Computed values

* quartz (SiO₂) (P3₂21, no. 154), C–Mg complex (C(O)–Mg(Si)), in its lowest form at each charge: HSE06 (remark: the spin is unsure; the supercell may bias an open shell's anisotropy; not checked against measurements) lowest principal value of the elastic dipole (positive if it expands the crystal) (charge 0) -18.6 eV, middle principal value of the elastic dipole (positive if it expands the crystal) (charge 0) 1.2 eV, highest principal value of the elastic dipole (positive if it expands the crystal) (charge 0) 11.6 eV
* zinc-blende InP (F-43m), Be on In's site next to O on P's site, charge +2, Cs symmetry, local vibrational mode: the 5th highest of 8 found about its light atoms: r2SCAN isotope shift of the harmonic wavenumber (¹⁸O in place of ¹⁶O at the defect's O) -0.8 cm-1
* [WO(C₆H₄O₂)(OH)(H₂O)₂] in water, octahedral, doublet, ligand bound by 2 phenolic O; ligand, in any protonation state: catecholate: B3LYP-D4/C-PCM with 12 explicit outer waters mean bond length from W to the ligand's phenolic O 2.018 Å, mean bond length from W to oxo 1.733 Å, mean bond length from W to hydroxide 2.001 Å, mean bond length from W to water 2.181 Å, number of hydrogen bonds donated to the outer waters 5, number of hydrogen bonds accepted from the outer waters 5
* reaction N2H4* → 2 NH2* on Mo(110) precovered with 1.1 PhMe per nm², 1.75 nm² cell: RPBE//rev-vdW-DF2 activation barrier from the adsorbed reactant 0.31 eV, reverse activation barrier from the separately adsorbed products 2.93 eV
* In₂O₃ with an amorphous structure, In atom (bonded to 6 O at 2.09 to 2.54 Å) (the lower in coupling of 2 such), defect-free, quenched sample 5: r²SCAN with semicore states (remark: such values missed their lab check, which had only other elements; a learned potential made the glass) quadrupole coupling C_Q of ¹¹⁵In 190 MHz
* reaction SiH3N(CH3)2* → N(CH3)2* + SiH3* on Si-terminated MnP-type RhSi(011) (axes b < a < c) precovered with 7.6 Cl per nm², 1.58 nm² cell: harmonic transition-state theory on r²SCAN+rVV10//rev-vdW-DF2 (remark: the same calculation in rev-vdW-DF2 missed its lab check on clean surfaces' barriers; any barrier to entering the layer is left out; may be too fast, as any rise to the separated fragments isn't counted) log10 of the reaction probability per collision from the gas (300 °C, if the layer doesn't block it) -1.3
* rutile TiO2 (P42/mnm), Al on Ti's site next to F on O's site, charge +1, spin 1/2, about C1 symmetry, nucleus: O with 3 Ti at 1.93 to 1.98 Å, 2.74 Å from the atom with the most spin, mean of 2 alike: HSE06 principal ¹⁷O hyperfine value (smallest in size) 0.10 MHz, principal ¹⁷O hyperfine value (middle in size) 0.16 MHz, principal ¹⁷O hyperfine value (largest in size) -9.62 MHz, core-polarization part of the isotropic ¹⁷O hyperfine coupling 2.55 MHz
* wurtzite GaN (P63mc), B on Ga's site next to Mg on Ga's site, charge 0, C1 symmetry, local vibrational mode: the 6th highest of 9, mostly of atoms other than the defect's B, in a phonon gap: r2SCAN share of the mode's kinetic energy (on an N 1.53 Å from the defect's B) 0.50, share of the mode's kinetic energy (on an N 1.49 Å from the defect's B) 0.19, share of the mode's kinetic energy (on an N 1.55 Å from the defect's B) 0.16, share of the mode's kinetic energy (on a nearby Mg) 0.03
* octafluorocyclobutane adsorbed on θ-TaN(0001), with a full layer of NH in the places of the next N, coverage 1.12 per nm², intact: rev-vdW-DF2 (remark: not checked against measurements; an idealized termination) adsorption energy (negative if bound) -0.28 eV
* otherwise H-covered Si(110), band of the bend of SiH bonded to three Si (the higher in wavenumber of 2 such; 2 modes per cell) at the reacting site after the step Ge2H6(g) → GeH3* + GeH3* (at two bonded surface atoms (bare Ge and bare Ge)), 1.3 nm² cell: r²SCAN+rVV10 (remark: the product may have lower forms) harmonic wavenumber of the band's lowest mode 653 cm-1, harmonic wavenumber of the band's highest mode 660 cm-1
* reaction CHCHCHC* + O* → CCHCHC* + OH* on the Ir(100) surface: harmonic transition-state theory on r²SCAN+rVV10//rev-vdW-DF2 (remark: the same calculation in rev-vdW-DF2 missed its lab check on barriers) log10 of the forward rate constant in s⁻¹ (200 °C, per site at unit coverages) 5.8, log10 of the forward rate constant in s⁻¹ (300 °C, per site at unit coverages) 7.0, log10 of the forward rate constant in s⁻¹ (400 °C, per site at unit coverages) 7.9, log10 of the backward rate constant in s⁻¹ (300 °C, per site at unit coverages) 3.8
* (100)-oriented Si₀.₅Ge₀.₅ in the 2×1 dimer reconstruction with one chemisorbed H at every dimer atom, In atom (in C2H6In; bonded to 2 C, and to Si of the surface) of the adsorbed product of the step Si-H* + InMe3 → Si-InMe2* + CH4, coverage 0.82 per nm²: r²SCAN ΔSCF on r²SCAN+rVV10 geometries (remark: its lab check passed, but had no case like this; one random arrangement of the alloy; its calibration, in a metal, may not carry over; the product may have lower forms) core-level In 3d5/2 binding energy (from the vacuum level of the adsorbate-free surface, calibrated to one measured line) 449.15 eV
* 4H-SiC, Mg–S complex (Mg(Si)–S(C)), 4H polytype, charge 0, C3v symmetry: RPBE at r²SCAN's lattice mean distance from Mg to 3 C neighbours (for the defect's Mg) 2.025 Å
* wurtzite AlN (P63mc), Ca on Al's site next to interstitial H, charge -1, spin 1/2, about Cs symmetry, nucleus: N with 3 Al at 1.82 to 1.85 Å and 1 Ca at 2.21 Å, 2.13 Å from the atom with the most spin, mean of 2 alike: PBEsol on HSE06 geometries (remark: this charge is never the stable one) isotropic ¹⁴N hyperfine coupling a 14.3 MHz, axial ¹⁴N hyperfine coupling b (A∥ = a + 2b) 5.90 MHz, quadrupole coupling eQVzz/h of ¹⁴N -1.09 MHz, net spin on the atom (in its Voronoi cell) 0.114 electrons
* ZrSiO4 (I41/amd), vacancy of Zr next to interstitial H, charge -3: r2SCAN (remark: such values missed their lab check) initial-state O 1s binding-energy shift from the perfect crystal (one atom 1.5 Å from the defect's centre) 0.30 eV, initial-state O 1s binding-energy shift from the perfect crystal (one atom 2.2 Å from the defect's centre, the lower in value of 2 sorts there) -1.93 eV, initial-state O 1s binding-energy shift from the perfect crystal (one atom 2.2 Å from the defect's centre, the higher in value of 2 sorts there) -1.62 eV, initial-state O 1s binding-energy shift from the perfect crystal (one atom 2.4 Å from the defect's centre) -1.71 eV, initial-state O 1s binding-energy shift from the perfect crystal (one atom 2.5 Å from the defect's centre, the lower in value of 2 sorts there) -1.99 eV, initial-state O 1s binding-energy shift from the perfect crystal (one atom 2.5 Å from the defect's centre, the higher in value of 2 sorts there) -1.58 eV
* clean Ag(111) single-crystal surface, ordered monolayer of the phosphonic acid C12H27O3P (R-PO(OH)2 → RPO3* + H2, R = dodecyl), 3.47 molecules per nm², 1 per cell: r²SCAN+rVV10 on rev-vdW-DF2 geometries (remark: this kind of calculation missed its lab check; such changes were mostly too negative) change in work function on coating 0.26 eV
* Ge₄SeS₃ (P1̄, no. 2), Pd interstitial, an ordered alloy: DD-RSH-CAM (remark: a lower state may be missing; a further charge may be stable; a charge may not be stable; this method missed its lab check) highest stable charge 2 e
* monoclinic ZrO₂ (P2₁/c, no. 14), substitutional As on the Zr site, net spin 1 μB at charge 0 and 0 μB at charge -1: r2SCAN (remark: one charge is never the lowest (negative U); the host also self-traps holes; such energies were too low in their lab check) vertical emission energy if radiative (hole capture at charge -1) 0.37 eV, vertical photoionization energy (hole release from charge 0) 2.27 eV
* cubic ZnS, substitutional Sn on the Zn site, in its lowest form at each charge: DD-r²SCAN (remark: not checked against measurements) relaxation volume (charge +2, Fermi level at the valence band top) 18.7 Å³, relaxation volume (charge +2, Fermi level at the conduction band bottom) 38.4 Å³, slope of the formation energy with tensile biaxial strain in the (001) plane (charge +2, Fermi level at the valence band top) -75 meV/%, slope of the formation energy with tensile strain under uniaxial stress along [110] (charge +2, Fermi level at the valence band top) -38 meV/%
* amorphous indium gallium oxide with an atomic In:Ga ratio of 2:1, O atom (bonded to 2 In and 1 Ga; to 3 In and 1 Ga without the defect; 3.43 Å from the defect) at interstitial H (charge +1; as a hydroxyl; nearest metals In at 2.3 Å, In at 2.5 Å, In at 2.8 Å, In at 2.8 Å and In at 2.8 Å): r2SCAN (remark: such values missed their lab check; a learned potential made the glass) quadrupole coupling C_Q of ¹⁷O 4.89 MHz, field-gradient asymmetry η 0.16
* AlOs (Pm3̄m, no. 221), vacancy-mediated Mn diffusion, on Os's site, paired with a vacancy of Os, rich limits set by the pure elements or spontaneous vacancies, ignoring other compounds: PBEsol on r²SCAN geometries (remark: the same calculation in r2SCAN missed its lab check; an upper bound; diffusion in real samples may be far faster) activation energy of diffusion with equilibrium vacancies (Os-rich) 4.33 eV, activation energy of diffusion with equilibrium vacancies (Al-rich) 3.63 eV
* tetragonal MoSi₂(110) surface (Mo/Si-terminated) containing one Ru-on-Mo point defect 2.3 Å deep: rev-vdW-DF2 height of Ru above the clean surface's top atoms -2.37 Å, displacement of Ru from the lattice site 0.06 Å, distance from Ru to the nearest Si 2.56 Å, Bader charge of Ru -0.66 e, largest displacement of a host atom 0.08 Å
* fluorinated rutile GeO2(110), with 5.6 terminal F and 5.6 bridging F per nm², etch step *GeF2 + *O + HF(g) + HF(g) → *GeF2-F + *O-H + HF(g) (HF splitting its H-F bond over GeF2 and O, with a second HF as the proton's relay), at a site with one Ge that starts bonded to O at 1.84, O at 1.84, O at 1.86, O at 1.86, F at 1.92 and F at 1.92 Å, 1.07 nm² cell: rev-vdW-DF2//r²SCAN+rVV10 (remark: not checked against measurements; other bonds change too; sensitive to the slab's thickness) overall barrier (largest rise from any state to a later one, desorption included) 2.17 eV
* unsupported (100) nanosheet comprising 6 cationic layers of orthorhombic Pbcn-HfO₂, indexed on a 4.9 × 5.7 × 5.2 Å cell, at -3% biaxial strain, bare: one-shot HSE06 on r²SCAN+rVV10 orbitals and geometries (remark: not checked against measurements; it may have no barrier to the lower form; only metastable; the k-mesh can miss a band edge) ionisation energy (face with the higher vacuum level) 7.96 eV, ionisation energy (face with the lower vacuum level) 7.72 eV, electron affinity (face with the higher vacuum level) 2.91 eV, electron affinity (face with the lower vacuum level) 2.67 eV